Simulation summary

With AM05, we obtain for Sc6As2PS3 (C2/m) (remark: doubtful: it includes the strain energy of another functional's geometry) an alloy formation enthalpy from the R-3m parent compounds Sc2AsS and Sc2PS of 1.668 meV/atom.